Crystal; Functional; Remark; Bond dissociation energy at 0 K [eV]
unimolecular gas-phase decomposition of Si2H5 to SiH2 + SiH3; CCSD(T)//ωB97X-D3(BJ); not checked against measurements; 2.39
BOCl2 → BOCl + Cl (gas phase); PBE0-D3(BJ)//ωB97X-D3(BJ); not checked against measurements; 1.30
RhOI2 → RhOI + I (gas phase); B2GP-PLYP-D3(BJ)//ωB97X-D3(BJ); not checked against measurements; 2.17
unimolecular gas-phase decomposition of Sb(CF3)Cl2 to SbCl2 + CF3; B2GP-PLYP-D3(BJ)//ωB97X-D3(BJ); not checked against measurements; 2.20